Calculated properties

Within r²SCAN, an O atom (bonded to 2 In and 2 Zn; 3.41 Å from the defect) at interstitial H (charge +1; as a hydroxyl; nearest metals Zn at 2.5 Å, In at 2.8 Å, In at 2.8 Å, Ga at 3.0 Å and In at 3.1 Å) in amorphous InGaZnO₄ quenched at 270 K/ps (remark: such values missed their lab check; a learned potential made the glass) is found to have a ¹⁷O C_Q of 2.78 MHz and an electric field gradient asymmetry parameter of 0.85.